ωB97M-V/SMD//B3LYP-D4 predicts that the reaction Si(OH)3-OSi(OH)3 + HO2⁻ (aq, Si-O cleavage, anion O-O bond kept, SiO2 cluster model) (associative pathway, 3 additional explicit waters, etchant concentration 1 mol/L) (remark: this method missed its lab check) has a Gibbs energy barrier at 25 °C (largest rise from the reactants or any minimum reached first) of 58.7 kJ/mol, a log10 of the Eyring rate per bond in s⁻¹ (25 °C, 1 mol/L of etchant) of 2.5 and a log10 of the second-order Eyring rate constant per bond in L mol⁻¹ s⁻¹ (25 °C, dilute limit) of 6.6.